{"formula": "Cl_O defect in a-In-Ga-Zn-O with a cation ratio of In:Ga:Zn = 1:3:6", "xc": "HSE06 (relaxed in HSE06)", "remark": "a learned potential made the glass; not checked against measurements; some of the neutral vacancies are shallow in r2SCAN, and may ionise in a larger cell", "standard deviation over sites of the Fermi level, counted upwards from the conduction band minimum, at which the ion takes two electrons and parts into a neutral O vacancy and a distant ion (charge +1) [eV]": 0.35}